Computed values

We ran PBE+D3(BJ) on a two-dimensional crystal of WSeTe (remark: doubtful) and found that its electron affinity is 3.82 eV.
We ran SCAN on a two-dimensional crystal of SbNbC2 (remark: doubtful) and found that its electron affinity is 5.16 eV.
When a two-dimensional crystal of WSe2 (tungsten diselenide) (bilayer, one layer rotated by 180°, Se directly above Se) is calculated with DFT (LDA), the electron affinity is 3.85 eV.
We ran optB88-vdW on a two-dimensional crystal of SnBiSbTe4 (2L, θ = 180°, Te atop Bi) (remark: doubtful) and found that its electron affinity is 4.73 eV.
When a two-dimensional crystal of MoSeTe (2L, θ = 180°, Te atop Se) is calculated with vdW-DF (remark: doubtful), the electron affinity is 5.40 eV.
When a two-dimensional crystal of Ga2SeS (2L, θ = 180°, S atop Se) is calculated with PBE+D3+SOC (remark: doubtful), the electron affinity is 3.68 eV.
When a sheet of InS (two layers, turned 180°, S over a hollow) is calculated with PBEsol+D3, the electron affinity is 4.99 eV.
We ran DFT (LDA) on a two-dimensional crystal of MoSTe (remark: doubtful) and found that its electron affinity is 3.55 eV.